Computed values

Compound; Symmetry; Theory; Result
fresnoite-type Na2VO8P2; -; r2SCAN+U; "quadrupole coupling size (V) 11.6 MHz; highest NQR line (V) 2.48 MHz; field gradient Vzz (P) 5.94 ×10²¹ V/m²; field gradient's asymmetry (P) 0.62"
Sc4Rh7Ge6; Im-3m; r2SCAN; "quadrupole coupling size (Ge) 3.59 MHz; highest NQR line (Ge) 0.598 MHz"
BiLa2K3S6; C2/m; r2SCAN+rVV10; "quadrupole coupling size (Bi) 45.9 MHz; highest NQR line (Bi) 7.66 MHz"
ZnPtMn; Imm2; r2SCAN; "quadrupole coupling size (Zn) 8.30 MHz; highest NQR line (Zn) 2.33 MHz"
SnAgSbS4; Imma; r2SCAN; "quadrupole coupling size (Sb) 29.3 MHz; highest NQR line (Sb) 8.01 MHz"
TcCs2OBr5; I4mm; r2SCAN+rVV10; "quadrupole coupling size (Tc) 65.7 MHz; highest NQR line (Tc) 11.0 MHz; field gradient Vzz (O) -5.63 ×10²¹ V/m²; field gradient's asymmetry (O) 0.00; quadrupole coupling size (O) 3.48 MHz; highest NQR line (O) 1.04 MHz"
Cs2CeB2O6; R-3m; r2SCAN; "quadrupole coupling size (O) 3.63 MHz; highest NQR line (O) 1.01 MHz"
rubidium hexafluorohafnate; P-3m1; r2SCAN; "quadrupole coupling size (Hf) 869 MHz; highest NQR line (Hf) 186 MHz; field gradient Vzz (F) 2.55 ×10²¹ V/m²; field gradient's asymmetry (F) 0.32"
SnZnEu; Pnma; r2SCAN; "quadrupole coupling size (Zn) 8.46 MHz; highest NQR line (Zn) 2.53 MHz; field gradient Vzz (Sn) -5.18 ×10²¹ V/m²; field gradient's asymmetry (Sn) 0.59"
GaNaSeS; I212121; r2SCAN+rVV10; "quadrupole coupling size (S) 17.3 MHz; highest NQR line (S) 9.85 MHz"
InSbS3; Pnma; r2SCAN+rVV10; "quadrupole coupling size (Sb) 272 MHz; highest NQR line (Sb) 81.1 MHz"
Sn3CuSr; Cmcm; r2SCAN; "quadrupole coupling size (Cu) 10.1 MHz; highest NQR line (Cu) 5.06 MHz"